{"compound": "cubic strontium titanate", "space_group": "Pm-3m", "system": "at the lattice parameters of CaTiO3", "observed": "SrTiO3 (perovskite, Pm-3m): transverse speed of sound = 4.77 km/s (isotropic aggregate value); unstrained SrTiO3 (Pm-3m): Poisson's ratio = 0.237, Debye temperature = 490 K; unstrained SrTiO3 (perovskite, Pm-3m): longitudinal speed of sound = 8.029 km/s (298 K, Hill average of single-crystal elastic constants, ultrasonic pulse)", "method": "DFT (r2SCAN)", "ν (Hill average)": 0.248, "longitudinal wave speed cL in a polycrystal [km/s]": 8.769, "speed of sound (shear waves, polycrystal) [km/s]": 5.074, "Debye temperature from elastic constants [K]": 744.3}
{"compound": "GeSi11", "space_group": "C2", "method": "GFN1-xTB (tight binding)", "directional harmonic mean hole mass ⟨1/mh*⟩⁻¹ [m₀]": 0.289, "G_Hill [GPa]": 45.65, "aggregate Young's modulus Y (VRH) [GPa]": 115.6, "ν (Hill average)": 0.267, "empirical Vickers hardness estimate [GPa]": 6.893}
{"compound": "MoReP2Cl2", "space_group": "P-6m2", "method": "DFT-LDA", "mean density of states in a window of roughly ±0.2 eV centred on EF [states/eV per atom]": 0.845}
{"compound": "Si3C5", "space_group": "P-43m", "system": "-2.25% biaxial strain in the (001) plane", "method": "Tersoff (force field)", "E_strained − E_unstrained [meV per atom]": 138.3, "mean biaxial stress (tension positive) [GPa]": -90.27}
{"compound": "TaS2 (tantalum disulfide)", "system": "2D slab", "method": "BLYP", "lowest zone-center optical phonon frequency (negative if imaginary) [cm-1]": 170.7}
{"compound": "chalcopyrite CdSnSb2", "method": "DFT (PBE)", "incompressibility [GPa]": 36}
{"compound": "Ti4CN3", "space_group": "Cmmm", "method": "MACE-MPA-0 (machine-learned potential)", "average volume per atom [Å3/atom]": 10}
{"compound": "Ti2PtAg", "space_group": "P4/mmm", "method": "DFT (PBEsol)", "mass density [g cm⁻³]": 10.58, "mean NN distance [angstrom]": 2.755, "lattice parameter a [angstrom]": 2.793, "lattice constant c [angstrom]": 8.027, "average distance from the Ag site to its 14 nearest neighbors [angstrom]": 3.013}